First-principles data

chlorinated rutile TiO2(110), with 2.6 terminal Cl and 2.6 bridging Cl per nm², F atom (bonded to 2 Ti of the surface) of reacted F2 (split into 2 × F (on Ti)), coverage 0.87 per nm² by r2SCAN ΔSCF on r2SCAN+rVV10 geometries (remark: its lab check passed, but had no case like this; other products may be lower) → binding energy Eb of the fluorine 1s level with respect to the vacuum level of the surface without adsorbates (calibrated to one measured line) 691.12 eV
HfO₂(-111) (monoclinic, fluorinated, F coverage 18.3 nm⁻²), surface F atom (bonded to Hf, and to Hf of the adsorbate; 0.5 Å above the adsorbate-free surface's top heavy atom) beside intact adsorbed HfCp(NMe2)3, coverage 0.76 per nm² by r2SCAN ΔSCF on r2SCAN+rVV10 geometries (remark: its lab check passed, but had no case like this; the surface is metastable, as it has a lower form; a bond of the surface opens) → binding energy Eb of the fluorine 1s level with respect to the vacuum level of the surface without adsorbates (calibrated to one measured line) 692.66 eV
unfunctionalized (0001) face of hexagonal La₂O₃, F atom (in ClF; bonded to Cl) of reacted ClF3 (split into ClF (on La) and 2 × F (on La)), coverage 0.83 per nm² by r2SCAN ΔSCF on r2SCAN+rVV10 geometries (remark: its lab check passed, but had no case like this; other products may be lower; a little less sure, as it converged slowly) → binding energy Eb of the fluorine 1s level with respect to the vacuum level of the surface without adsorbates (calibrated to one measured line) 689.61 eV
(2×2)-O/Ru(0001) (0.25 ML, hcp hollow), F atom (bonded to C, and to Ru of the surface) of intact adsorbed CH2F2, coverage 0.99 per nm² by r2SCAN ΔSCF on r2SCAN+rVV10 geometries (remark: its lab check passed, but had no case like this) → EB(F 1s) (EF = 0, calibrated to one experimental line) 686.87 eV
bare Pt(111) slab, F atom (bonded to Pt of the surface) of adsorbed atomic F, coverage 0.94 per nm² by r2SCAN ΔSCF on r2SCAN+rVV10 geometries (remark: its lab check passed, but had no case like this) → EB(F 1s) (EF = 0, calibrated to one experimental line) 681.34 eV
Si(001) with a SiO₂ interlayer under HfO₂ (model 2), added F atom (bonded to 1 Si at 1.59 Å; 0.7 Å into the amorphous SiO2 from the Si/SiO2 interface at the channel's lower face) at a Si dangling bond (backed by two Si and one O) with added F (charge 0; at the Si/SiO2 interface at the channel's lower face) in a stack by HSE06 ΔSCF (remark: atoms' shifts narrowly missed their lab check; one small model of the interface) → Si-VBM-referenced F 1s binding energy Eb with single-line calibration to experiment 685.19 eV
a-Al₂O₃-coated a-InGaZnO₄, added F atom (bonded to 3 Al at 1.92 to 2.08 Å; 1.3 Å into the amorphous Al2O3 from the interface) at W on Ga's site with added F (charge +2; at the interface) in a stack by PBEsol ΔSCF on HSE06 geometries (remark: atoms' shifts narrowly missed their lab check; one small model of the interface; includes a wider rearrangement of the stack; atoms move off their sites) → core-level F 1s binding energy (on a scale that puts the mean O 1s line of the amorphous Al2O3 at 531 eV, calibrated to one measured line of each element) 686.49 eV
AlN(0001) with 3/4 ML of F (1 ML = one per top-layer Al atom), surface F atom (bonded to Al, and to B of the adsorbate; level with the adsorbate-free surface's top heavy atom) beside intact adsorbed BCl3, coverage 1.00 per nm² by PBEsol ΔSCF on r2SCAN+rVV10 geometries (remark: its lab check passed, but had no case like this; the slab has an unscreened polarization field; the slab's own field lowers the top's lines by roughly 0.55 eV against the substrate's; a bond of the surface opens) → binding energy Eb of the fluorine 1s level with respect to the vacuum level of the surface without adsorbates (calibrated to one measured line) 694.06 eV
GaN(0001) with three OH and one H₂O per four outermost Ga atoms, one on each, F atom (in C5HF6O2, which has no bond to the surface; bonded to C; one of 6 alike) of reacted hexafluoroacetylacetone (enol) (split into C5HF6O2 (with no bond to the surface) and H (on O)), coverage 0.95 per nm² by HSE06 ΔSCF on r2SCAN+rVV10 geometries (remark: its lab check passed, but had no case like this; the slab has an unscreened polarization field; the surface is metastable, as it has a lower form; the slab's own field lowers the top's lines by roughly 0.2 eV against the substrate's; other products may be lower) → binding energy Eb of the fluorine 1s level with respect to the vacuum level of the surface without adsorbates (calibrated to one measured line) 692.96 eV
bare monoclinic ZrO2(-111), F atom (in F3S; bonded to S) of reacted SF4 (split into F3S (on O and Zr) and F (on Zr)), coverage 0.75 per nm² by HSE06 ΔSCF on r2SCAN+rVV10 geometries (remark: its lab check passed, but had no case like this; other products may be lower) → binding energy Eb of the fluorine 1s level with respect to the vacuum level of the surface without adsorbates (calibrated to one measured line) 692.75 eV
amorphous SiO2 on monolayer MoS2, added F atom (bonded to 2 Mo at 2.12 to 2.13 Å with an angle of 95°; 1.8 Å into the monolayer MoS2 from the interface) at an S vacancy with added 2 F (charge -1; spin moment 1 μB; 0.7 Å into the monolayer MoS2 from the interface) in a stack by HSE06 ΔSCF on HSE06+D3(BJ) geometries (remark: atoms' shifts narrowly missed their lab check; one small model of the interface; the mean of any spin-split line; includes a wider rearrangement of the stack; atoms move off their sites) → F 1s core binding energy relative to EV of monolayer MoS₂, with one-line calibration to experiment 683.02 eV
H/Si(111) (1 ML, one H on each top Si), F atom (bonded to Ta; F-Ta 1.84 Å) of intact adsorbed TaF5, coverage 0.87 per nm² by r2SCAN ΔSCF on r2SCAN+rVV10 geometries (remark: its lab check passed, but had no case like this) → binding energy Eb of the fluorine 1s level with respect to the vacuum level of the surface without adsorbates (calibrated to one measured line) 691.61 eV
adsorbate-free β-Si₃N₄(0001), F atom (bonded to Si of the surface; one of 2 alike) of reacted XeF2 (split into Xe (on Si) and 2 × F (on Si)), coverage 0.67 per nm² by r2SCAN ΔSCF on r2SCAN+rVV10 geometries (remark: its lab check passed, but had no case like this; the surface is metastable, as it has a lower form; other products may be lower) → binding energy Eb of the fluorine 1s level with respect to the vacuum level of the surface without adsorbates (calibrated to one measured line) 691.29 eV
wurtzite (B4) ZnO with a bare (10-10) surface, F atom (bonded to Mo; F-Mo 1.85 Å) of intact adsorbed MoF6, coverage 0.75 per nm² by r2SCAN ΔSCF on r2SCAN+rVV10 geometries (remark: its lab check passed, but had no case like this; at best metastable, as a reacted form is lower; a bond of the surface opens; less sure, as electrons probably drifted into a level that the hole pulls down) → binding energy Eb of the fluorine 1s level with respect to the vacuum level of the surface without adsorbates (calibrated to one measured line) 689.49 eV
fluorinated α-Al2O3(1-102), with 8.2 terminal F and 8.2 bridging F per nm², surface F atom (bonded to Al, and to Hf of the adsorbate; 0.1 Å below the adsorbate-free surface's top heavy atom; F-Al 1.73 Å, F-adsorbate Hf 2.19 Å) beside reacted HfCl4 (split into Cl3Hf (on F) and Cl (on Al)), coverage 0.82 per nm² by HSE06 ΔSCF on r2SCAN+rVV10 geometries (remark: its lab check passed, but had no case like this; the surface is metastable, as it has a lower form; other products may be lower) → binding energy Eb of the fluorine 1s level with respect to the vacuum level of the surface without adsorbates (calibrated to one measured line) 695.27 eV